Calculated properties

Formula & Space group & Theory & Remark & Result & experiment \\
\hline
alpha-quartz-type iron phosphate & - & r2SCAN+U & - & calculated lowest direct bandgap 3.00 eV & - \\
alpha-cristobalite germanium dioxide & - & DFT-HSE06 & - & calculated lowest direct bandgap 5.50 eV; crystal density 3.71 g/cm3; decomposition energy ΔE$_{d}$ (compound minus competing phases) 15 meV per atom & GeO2 (rutile, P42/mnm): band gap = 4.68 eV; GeO2 (tetragonal, P42/mnm): density = 6.239 g/cm³ (298 K) \\
Mg$_{2}$Mo$_{3}$O$_{11}$ & P3, No. 143 & DFT-r2SCAN & - & calculated lowest direct bandgap 2.71 eV & - \\
NaTmO2 & C2/c & DFT-HSE06 & 4f levels left out & calculated lowest direct bandgap 6.09 eV & - \\